Calculated properties

Task: estimate the PBE result for TiPtSi₂ in Pmn2₁, no. 31.
Answer: density of states within about 0.2 eV of the Fermi level 0.439 states/eV per atom

Task: estimate the rev-vdW-DF2 result for Zr3Ta3In4 in Amm2.
Answer: density of states within about 0.2 eV of the Fermi level 0.811 states/eV per atom

Task: estimate the BLYP result for rock salt NbC (4.5 GPa).
Answer: density of states within about 0.2 eV of the Fermi level 0.391 states/eV per atom, mean Fermi velocity 7.647 10⁵ m/s, Drude plasma energy (mean over directions) 7.232 eV and resistivity times mean free path, ρλ (mean over directions) 7.293 10⁻¹⁶ Ω m²

Q: What does PBEsol give for Cd4S3Te in R-3m?
A: The density of states within about 0.2 eV of the Fermi level is 0.158 states/eV per atom.

Task: estimate the PBEsol result for TiPt₂Pd in P4mm, no. 99 (lattice parameters set to TiCo₂Pd values) (remark: doubtful).
Answer: density of states within about 0.2 eV of the Fermi level 1.005 states/eV per atom and largest spin moment on one atom 0.049 μB

Task: estimate the r2SCAN result for L12 NbIr₃ (7.5 GPa).
Answer: density of states within about 0.2 eV of the Fermi level 0.343 states/eV per atom, mean Fermi velocity 6.595 10⁵ m/s, shear modulus (Hill average) 230.0 GPa, Young's modulus (Hill average) 572.8 GPa, elastic constant C11 603.9 GPa and elastic constant C12 259.9 GPa

Task: estimate the RPBE result for HgSbS₂ in P3m1, no. 156 (lattice parameters set to HgSbSe₂ values) (remark: doubtful).
Answer: density of states within about 0.2 eV of the Fermi level 0.719 states/eV per atom and mean Fermi velocity 2.065 10⁵ m/s

Task: estimate the r2SCAN result for ScNbSn4 in F222.
Answer: density of states within about 0.2 eV of the Fermi level 0.368 states/eV per atom

Q: What does RPBE give for ordered Ta₀.₅Nb₀.₅P in P6̄m2, no. 187?
A: The density of states within about 0.2 eV of the Fermi level is 0.183 states/eV per atom and the mean Fermi velocity is 3.326 10⁵ m/s.

Q: What does r²SCAN+rVV10 give for CdGe₂SiTe₅ in P3m1, no. 156 (biaxially strained by -2.4% in the (0001) plane, cell otherwise fixed)?
A: The density of states within about 0.2 eV of the Fermi level is 0.507 states/eV per atom.

Task: estimate the rev-vdW-DF2 result for SnCdS2 in P4mm (at 0.5 GPa) (remark: doubtful).
Answer: density of states within about 0.2 eV of the Fermi level 0.160 states/eV per atom

Task: estimate the PBEsol result for HgMoNSb in P3m1, no. 156.
Answer: density of states within about 0.2 eV of the Fermi level 0.496 states/eV per atom and mean Fermi velocity 4.566 10⁵ m/s

Task: estimate the PBEsol result for TlGaSSe in P4/mmm.
Answer: density of states within about 0.2 eV of the Fermi level 0.434 states/eV per atom and mean Fermi velocity 8.557 10⁵ m/s

Q: What does PBEsol give for Cd₂Zn in P6₃/mmc, no. 194 (6 GPa)?
A: The density of states within about 0.2 eV of the Fermi level is 0.314 states/eV per atom.

Q: What does revTPSS give for AsTe in Fm3̄m, no. 225 (ε_biax = +1% in the (001) plane)?
A: The density of states within about 0.2 eV of the Fermi level is 0.538 states/eV per atom, the mean Fermi velocity is 14.87 10⁵ m/s, the energy relative to the unstrained cell is 2.438 meV/atom and the mean in-plane stress, positive in tension is 1.533 GPa.

Q: What does vdW-DF-C09 give for LiScZr₂ in Pmm2, no. 25 (6 GPa)?
A: The density of states within about 0.2 eV of the Fermi level is 1.144 states/eV per atom.

Task: estimate the r²SCAN+rVV10 result for NbW₂Ge₃Si₃ in I4mm, no. 107 (biaxially strained by +2% in the (100) plane, cell otherwise fixed).
Answer: density of states within about 0.2 eV of the Fermi level 0.242 states/eV per atom

Task: estimate the LDA result for Nb2SSe2Te in P3m1.
Answer: density of states within about 0.2 eV of the Fermi level 1.019 states/eV per atom

Task: estimate the PBE result for AlB₂P₂As in P3m1, no. 156 (ε_biax = +3% in the (101̄0) plane).
Answer: density of states within about 0.2 eV of the Fermi level 0.262 states/eV per atom

Q: What does r2SCAN give for Ca₂CuFeO₄ in P4/mmm, no. 123 (ε_biax = +3.6% in the (001) plane)?
A: The density of states within about 0.2 eV of the Fermi level is 0.116 states/eV per atom, the spin polarisation near the Fermi level is 11.04 % and the largest spin moment on one atom is 3.487 μB.

Task: estimate the r2SCAN result for PdCuIn in P3m1.
Answer: density of states within about 0.2 eV of the Fermi level 0.343 states/eV per atom and mean Fermi velocity 8.861 10⁵ m/s

Q: What does PBEsol give for Mg₄ReN₄ in P4̄3m, no. 215 (ε_biax = +3% in the (001) plane)?
A: The density of states within about 0.2 eV of the Fermi level is 0.542 states/eV per atom, the spin polarisation near the Fermi level is 40.98 %, the largest spin moment on one atom is 1.109 μB, the energy relative to the unstrained cell is 16.92 meV/atom and the mean in-plane stress, positive in tension is 7.126 GPa.

Q: What does WC give for alpha-Ti in P63/mmc (+1.5% uniaxial strain along [1-100], other dimensions held)?
A: The density of states within about 0.2 eV of the Fermi level is 1.121 states/eV per atom.

Q: What does PBEsol give for PdCoSi4 in P4/mmm?
A: The density of states within about 0.2 eV of the Fermi level is 0.205 states/eV per atom.